First-principles data

Q: What does r2SCAN on HSE06 geometries give for Au on Sn's site in rutile SnO2 [P42/mnm] (charge -1, spin 1, about D2h symmetry, nucleus: Sn with 6 O at 2.02 to 2.07 Å, 3.72 Å from the atom with the most spin, mean of 4 alike) (remark: the ground state is unsure)?
A: The integrated spin magnetization in the atom's Voronoi volume is 0.003 electrons.

Q: What does r2SCAN ΔSCF on r2SCAN+rVV10 geometries give for an Al atom (bonded to O and 2 C, and to 2 Cu of the surface) of intact adsorbed AlMe2(OiPr) on clean Cu(111) (coverage 0.67 per nm²) (remark: not checked against measurements)?
A: The core-level Al 2p3/2 binding-energy shift (relative to Al bonded to O and 2 C in gaseous AlMe2(OiPr), after adding the adsorbate-free surface's work function) is -2.29 eV, the initial-state part of the Al 2p3/2 shift (relative to Al bonded to O and 2 C in gaseous AlMe2(OiPr), after adding the adsorbate-free surface's work function) is 0.47 eV and the final-state (screening) part of the Al 2p3/2 shift (relative to Al bonded to O and 2 C in gaseous AlMe2(OiPr), after adding the adsorbate-free surface's work function) is -2.76 eV.

Task: estimate the r2SCAN+rVV10 result for the ligand transfer F* + Zn(C2H5)2 → C2H5* + ZnF(C2H5), which hands C2H5 to a top Zr atom (originally bonded to 5 F and 3 O) on fluorinated monoclinic ZrO₂(1̄11) surface at a F coverage of 18.0 nm⁻² (1.33 nm² cell) (remark: the starting site has a lower form; the surface is metastable, as it has a lower form).
Answer: carbon-zirconium distance in the transition-state geometry, for the bond that forms 2.50 Å, zinc-fluorine distance in the transition-state geometry, for the bond that forms 2.02 Å, Zn-C separation at the saddle point (bond broken in the reaction) 2.23 Å, F-Zr separation at the saddle point (bond broken in the reaction) 2.03 Å and ν_imag of the transition state (lower bound) 45 1/cm

Task: estimate the rev-vdW-DF2 result for SiH3CH3 adsorbed on Si-terminated CoSi2(111) precovered with 3.4 (EtCp) per nm² (1.49 nm² cell) (remark: the layer has a lower arrangement that the search missed).
Answer: C–H bond distance in the adsorbate 1.10 Å, C–Si bond distance in the adsorbate 1.88 Å and maximum Si-H bond length within the adsorbate 1.50 Å

Q: What does HSE06 on r2SCAN+rVV10 geometries give for 2H-MoS₂ (P63/mmc) substitutionally doped with antimony to 7.7×10²⁰ cm⁻³ (2.08% of the sulfur sites) (bulk layered crystal, periodic array of neutral dopants, at the undoped r2SCAN+rVV10 lattice, no spin-orbit coupling) (remark: not checked against measurements; its carriers are neither clearly free nor bound)?
A: The valence-band velocity renormalisation factor relative to the pristine band, unfolded, at one hole per dopant is 0.90, the unfolded valence-band spectral weight retained at the filling level for one hole per dopant atom is 80 %, the share of the band on Sb in the valence band at the level that one hole per dopant would reach is 6.9 % and the replaced-atom fraction of the undoped host valence band at the level that one hole per dopant would reach is 0.7 %.

Task: estimate the HSE06-D3(BJ)//r2SCAN+rVV10 result for the etch step (*O)2SiF2 + HCl(g) + NH3(g) → (*O)SiClF2 + *OH + NH3(g) (HCl breaking the Si-O back bond, with NH3 as the proton's relay; once the site has reacted with 1 HF) on α-cristobalite SiO2(101) with 4.9 single silanols per nm² (1.63 nm² cell) (remark: not checked against measurements; a proton is already shared or passed in the adsorbed state).
Answer: co-adsorption energy of the two reactant molecules (negative if bound) -1.90 eV

Task: estimate the PBEsol on HSE06 geometries result for the Li-Li pair (Li_{Ga}–Li_{Ga}) in monoclinic Ga₂O₃ (charge -1, spin 1/2, on the Ga site with 4 O at a mean 1.84 Å and the Ga site with 4 O at a mean 1.84 Å, about C2 symmetry, nucleus: Ga with 6 O at 1.94 to 2.10 Å, 1.94 Å from the atom with the most spin, mean of 2 alike) (remark: the isotropic part lacks core polarization).
Answer: isotropic hyperfine parameter a(⁶⁹Ga) -44.4 MHz and axial hyperfine coupling constant b of ⁶⁹Ga (with A∥ = a + 2b) 0.64 MHz

Task: estimate the DD-r2SCAN result for the vacancy-vacancy pair (V_{Zr}–V_{O}) in ordered Hf₀.₅Zr₀.₅O₂ [Pc, #7] (on the O site with 2 Hf + 2 Zr neighbours at a mean 2.19 Å, net spin 0 μB at charge +2 and 1 μB at charge +1, in a metastable form at charge +1) (remark: a lower electronic state was found; such values missed their lab check).
Answer: Franck–Condon shift d_FC in charge state +2, from the geometry of charge state +1 2.60 eV and Franck–Condon shift d_FC in charge state +1, from the geometry of charge state +2 4.21 eV